DFT results

Formula	Symmetry	Method	Calculated density [g cm⁻³]	E_hull (compound itself excluded from the hull) [meV/atom]
ErHPo	P-6m2	r2SCAN	10.38	-8